Computed values

unmodified (10-10) surface of B4-type (wurtzite) ZnO, reaction Zn* + Hhfac(g) → Zn(hfac)* + H* (on O) at a top Zn atom (originally bonded to 3 O), 1.34 nm² cell | ωB97M-V//r2SCAN+rVV10 (remark: not checked against measurements) | reaction energy of the ligand uptake step -2.72 eV
the gas-phase dissociative electron attachment e⁻ + CH2(SiH3)2 → SiH3CH2SiH2⁻ + H, parent molecule: 1,3-disilapropane | ωB97M-V//ωB97X-D3(BJ) (remark: not checked against measurements) | thermochemical reaction threshold ΔE(0 K) 2.42 eV
aqueous oxidation of the Si-H bond of Si(OSiH3)3-H (a cluster model of silicon's native oxide) by ClO⁻, 3 further explicit waters, etchant at 1 mol/L, multistep oxidation | LC-ωPBE-D3(BJ)/SMD//B3LYP-D4 (remark: this method missed its lab check; the change with temperature is unreliable) | log10(k_Eyring/s⁻¹) per bond at 80 °C with 1 mol/L etchant -2.8
polar orthorhombic (Pca21) ZrO2 with Ti on 6.25% of the cation sites, (111) film at -1% biaxial strain, one quasi-random Zr30Ti2O64 cell | r2SCAN+rVV10 | V per cation 33.18 Å3 | average anion off-centering along the polar direction, relative to the fluorite sites 0.294 angstrom | in-plane film stress, averaged over the two in-plane directions (tensile > 0) -3.9 GPa
hydroxylated monoclinic HfO2(-111), with 2.3 terminal OH and 2.3 bridging OH per nm², surface Hf atom (bonded to 6 O, and to N of the adsorbate; 1.6 Å below the adsorbate-free surface's top heavy atom) beside the adsorbed product of the step (O)2Hf(NMe2)2* + H2O → (O)2Hf(NMe2)(OH)* + HNMe2 (earlier: Hf(NMe2)4 binds at O-H and loses NMe2 as HNMe2, then the grafted group loses NMe2 as HNMe2 to another O-H), coverage 0.76 per nm² | PBEsol ΔSCF on r2SCAN+rVV10 geometries (remark: its lab check passed, but had no case like this; its calibration, in a metal, may not carry over; the product may have lower forms; less sure for a transition metal in a compound) | Hf 4f7/2 XPS peak position on a binding-energy scale zeroed at the adsorbate-free surface's vacuum level and calibrated with one measured line 21.05 eV
tetragonal Cu4La3P4O2 (I4/mmm, No. 139), r2SCAN structure | PBEsol + Boltzmann transport with a constant relaxation time (remark: the same calculation in r2SCAN missed its lab check on Hall coefficients for a constant mean free path; a component's sign depends on the scattering that is assumed; may not be converged; so anisotropic that a polycrystal's value can lie far from the mean) | low-field Hall coefficient R_0 for H ∥ a at T = 295 K 5.53 ×10⁻¹⁰ m³/C | low-field ordinary Hall coefficient R_H at 295 K for B ∥ c -1.45 ×10⁻¹⁰ m³/C | orientationally averaged weak-field ordinary Hall coefficient at 295 K 3.20 ×10⁻¹⁰ m³/C
alpha-germanium, substitutional In dopant (In_Ge), in its lowest form at each charge | HSE06 | ΔE^f (q = -1, E_F = E_v, hydrostatic, ΔV/V_0 = -1.5%) 79 meV | ΔE^f (q = -1, E_F = E_v, hydrostatic, ΔV/V_0 = +1.5%) -78 meV | strain-induced shift in formation energy under -2% in-plane biaxial strain on (001), q = -1, E_F = E_VBM 34 meV | strain-induced shift in formation energy under +2% in-plane biaxial strain on (001), q = -1, E_F = E_VBM -316 meV | strain-induced shift in formation energy for charge state q = -1 with E_F at the valence band maximum, uniaxial stress along [110], ε = -1% -35 meV | strain-induced shift in formation energy for charge state q = -1 with E_F at the valence band maximum, uniaxial stress along [110], ε = +1% -77 meV
interstitial H near the interface of nitrided SiO2 on the polar faces of 4H-SiC, 2.1 Å into the 4H-SiC from interface 2, the C face, (000-1), of 4H-SiC against nitrided SiO2, bonded to 1 C at charge +1, bonded to 1 C at charge -1 | HISS (remark: one site in one model; the same calculation in HSE06 missed its lab check) | effective correlation energy U_eff at charge state 0 0.60 eV
H/Si(001)-(2×1) with one subsurface Ge atom under the active site, reaction H* + H* → H2(g) (recombinative desorption) at neighbouring atoms of two dimers in one row (Si-H and Si-H), 2.36 nm² cell | ωB97M-V//r2SCAN+rVV10 (remark: r2SCAN+rVV10 missed its lab check on barriers) | forward activation energy 2.82 eV | energy barrier of the reverse surface reaction, from adsorbed products 0.14 eV | overall barrier height, largest energy difference between any state and a later, higher one, counting desorption 2.82 eV
F on O's site in amorphous In-Ga-Zn oxide (In:Ga:Zn = 4:2:3), at an O site originally bonded to In at 2.07 Å, In at 2.10 Å, In at 2.17 Å | DD-PBE0 (remark: a learned potential made the glass; not checked against measurements; one site in one model) | reaction energy for filling the oxygen vacancy with ½F2 (charge state 0 → +1, Fermi level at the CBM, negative if favorable) -3.94 eV | reaction energy for filling the oxygen vacancy with ½F2 (charge state +2 → +1, Fermi level at the CBM, negative if favorable) -4.48 eV
6-layer stack of H-MoTe2 in AbA BcB AbA BcB AbA BcB stacking, sites lettered from the bottom, anions in capitals | HSE06 on r2SCAN+rVV10 geometries (remark: not checked against measurements) | atom-averaged electrostatic potential of layer 2 minus that of layer 1 (counting from the bottom) -40.9 mV | atom-averaged electrostatic potential of layer 3 minus that of layer 2 (counting from the bottom) 49.2 mV | atom-averaged electrostatic potential of layer 4 minus that of layer 3 (counting from the bottom) -49.2 mV | atom-averaged electrostatic potential of layer 5 minus that of layer 4 (counting from the bottom) 48.8 mV | atom-averaged electrostatic potential of layer 6 minus that of layer 5 (counting from the bottom) -57.4 mV
amorphous In-Ga-Zn-O (In:Ga:Zn = 1:2:1), O atom (bonded to 1 In and 2 Ga; 3.47 Å from the defect) at interstitial H (charge -1; as a hydroxyl; nearest metals Zn at 2.5 Å, Zn at 2.5 Å, Zn at 2.5 Å, Ga at 3.2 Å and Ga at 3.2 Å) | r²SCAN (remark: not checked against measurements; a learned potential made the glass; metals trap two of the electrons, and in HSE06 such forms are almost never as stable as charge +1; includes a lasting rearrangement of the glass; without the cell's charged background, about 0.2 eV higher per unit of positive charge; with the core hole its sign may differ) | initial-state ΔBE(O 1s) vs. the O mean in the defect-free film 0.50 eV | defect-induced initial-state shift in the O 1s binding energy of the same atom 0.09 eV
the reaction RhCl3* → RhCl2* + Cl* on Rh(111) | rev-vdW-DF2 (remark: it probably has a faster way to split; the saddle is mainly another motion than the bond's breaking) | Rh–Cl distance in the transition state, breaking bond 2.40 angstrom | imaginary frequency of the transition state (magnitude, rigid slab) 29 1/cm | q_Bader(ads) at the TS -0.67 e | ΔZPE‡ (forward) 0.01 eV
fluorine-doped silicate glass (SiOF) with 7 at% F (Si36F8O68 supercell), reaction Si-O + HCl → Si-Cl + H-O of one molecule with one Si-O bond, at one 1.63 Å bond picked for a low transition state, with the attacked Si bonded to 4 O, and the leaving O to 2 Si at an angle of 132° to the bond | r2SCAN+rVV10 (remark: the glass is a bond-switching model) | calculated gamma-point energy gap of the simulation cell before exposure to the molecule 6.45 eV | calculated reactant-state energy gap of the cell at the Gamma point (molecule alongside) 6.14 eV | calculated HOMO–LUMO gap of the product cell at Γ 6.17 eV
aqueous cleavage of the Ge-Cl bond of Ge(OH)3-Cl by H2O2 (keeping its O-O bond), 3 further explicit waters, etchant at 1 mol/L, associative path | ωB97M-V/SMD//B3LYP-D4 (remark: this method missed its lab check) | free energy of the pre-reaction complex with respect to the isolated reactants at 25 °C 16.7 kJ mol⁻¹ | free energy of TS1 (Ge–O formation with H transfer) relative to the isolated reactants at 25 °C 42.9 kJ mol⁻¹ | G_rel of the intermediate (adduct, 25 °C, separated reactants as reference) 35.5 kJ mol⁻¹ | ΔG_TS2 relative to the free reactants (Ge-Cl breaking, T = 25 °C) 51.4 kJ mol⁻¹ | relative free energy of the product complex (PC) at 25 °C, with the sum of the isolated reactants set to zero 35.6 kJ mol⁻¹
S_W defect in freestanding single-layer 2H-WS2 at +4% biaxial strain | HSE06 (remark: such values missed their lab check) | E(+1/0) - E_VBM -0.20 eV | E_CBM - E(+1/0) 1.58 eV | defect level ε(+1/0) with respect to the vacuum level -6.09 eV